1. (010)-oriented Hg2CdSe3 surface (No. 9), 13.0 Å thick: GGA-PBEsol ionization potential 5.32 eV
2. Zn2Sn2P2BiSb (No. 1): HSE energy of formation -0.11 eV per atom
3. Pb3SSeTe (C2/m), (110) surface, 12.4 Å film: HISS computed band gap 1.60 eV
4. (001)-oriented VTi2HfO8 surface (No. 71), 9.9 Å thick: HISS computed band gap 3.21 eV
5. Ni2MgSi2, film, in (100) orientation,, approximately 11 Å thick, indexed in the unit cell of the ordered structure: HSE computed band gap 0.00 eV
6. Ga4NP2Sb (No. 156), Sb(N) (q = 0) center, 32-atom supercell, referenced to the pure elements: DFT-LDA (remark: doubtful: it includes the strain energy of another functional's geometry) defect formation energy -0.98 eV
7. Ru5Ta (No. 15): HSE density of states within about 0.4 eV of the Fermi level 0.771 states/eV per atom
8. MgWRh2 (P4/mmm), (110) surface, 8.1 Å film: GGA-PBEsol work function 4.60 eV
9. Sn3HfSe8 (No. 2), Sb(Se) center (site 1 of 4), 1 out of 16: MS0 (remark: doubtful: it includes the strain energy of another functional's geometry) substitution energy 1.62 eV
10. Au2BaSiSe4 (No. 23), Si(Au) (q = 0) center, simulation box of 32 atoms: DSH computed gap between filled and empty levels 1.044 eV, net spin moment of the cell 1 μB, largest spin moment on one atom 0.158 μB
11. (001)-oriented Ga4Fe4Y3 surface (No. 217), 3.6 Å thick: PBEsol+DMFT largest lasting moment of a d shell in the paramagnet 1.762 μB, largest instantaneous moment of a d shell 2.325 μB, mass enhancement of the quasiparticles 3.819
12. Au3Cu7 (C2/m), (100) surface, 19.9 Å film: r²SCAN density of states within about 0.2 eV of the Fermi level 0.255 states/eV per atom
13. (101)-oriented Cu2NbZr3 surface (No. 123), 9.3 Å thick: HSE12s work function 3.58 eV
14. (11-20)-oriented Pd2BaGe surface (No. 166), 4.4 Å thick: PET-OMAD-S (machine-learned potential) surface energy 0.87 J/m²
15. (110)-oriented Cu2Tl2GeTe4 surface (No. 42), 12.4 Å thick: HSE computed smallest direct gap 1.341 eV
16. InSnSb (P63mc), (11-20) surface, 8.5 Å film: HISS density of states within about 0.2 eV of the Fermi level 0.259 states/eV per atom
17. Ir2LaO6 (No. 162): GGA-PBEsol density of states within about 0.4 eV of the Fermi level 0.629 states/eV per atom, spin polarisation near the Fermi level -13.30 %, largest spin moment on one atom 0.796 μB
18. AlAg4Mg3 (No. 166), Zn(Al) center, 1 out of 4: GGA-PBEsol substitution energy 0.20 eV
19. MnCaF5 (No. 15), In(Ca) center, 1 out of 4: GGA-PBEsol (remark: not the ground state) computed widest gap near the Fermi level 0.705 eV, computed gap between filled and empty levels 0.000 eV
20. Ga4NP3 (No. 160), Sb(P) center (site 2 of 3), 1 out of 12: r²SCAN lattice constant a 3.737 Å, lattice constant c 36.66 Å, mean distance from the doped site to its 4 nearest neighbours 2.513 Å, change in volume per atom 2.689 %
21. L11 PdAg (R-3m): HSE density of states within about 0.4 eV of the Fermi level 0.319 states/eV per atom
22. UNa2S3 (No. 12): GGA-PBEsol largest spin moment on one atom 1.784 μB
23. Al6CuPd5 (No. 10), H(i) (q = 0) center, simulation box of 24 atoms: HSE density of states within about 0.4 eV of the Fermi level 0.200 states/eV per atom
24. SnMn2S6 (No. 12), Mn(i) (q = 0) center, 27-atom supercell, referenced to the pure elements: rVV10 defect formation energy -0.82 eV
25. Ga3AlNAs3 (Pmm2), neutral As vacancy (site 2 of 3), 32-atom cell, from the pure elements: SevenNet-0+D3(BJ) (machine-learned potential) defect formation energy 1.78 eV
26. ordered NaBr0.2I0.8 (No. 139), Te(I) center (site 2 of 2), 1 out of 12: DFT-LDA net spin moment of the cell 1 μB, largest spin moment on one atom 0.734 μB
27. Y3CuO6 (P-1): HSE12 (remark: doubtful) computed widest gap near the Fermi level 2.882 eV
28. Ag2AuPd5 (No. 55), Au(Pd) (q = 0) center (site 1 of 3), simulation box of 32 atoms: HSE density of states within about 0.4 eV of the Fermi level 0.567 states/eV per atom
29. ilmenite-type MgSnO3 (R-3): r²SCAN energy of formation -2.35 eV per atom
30. Rh2SrP2 (No. 139): GGA-PBEsol density of states within about 0.4 eV of the Fermi level 0.641 states/eV per atom
31. VPt3S8 (P-3m1), Bi substituting for Pt (site 1 of 2), 1 in 9: PBEsol+DMFT largest lasting moment of a d shell in the paramagnet 1.239 μB, largest instantaneous moment of a d shell 2.056 μB
32. PtTa3 (No. 223): TPSS (remark: doubtful: it includes the strain energy of another functional's geometry) energy of formation -0.39 eV per atom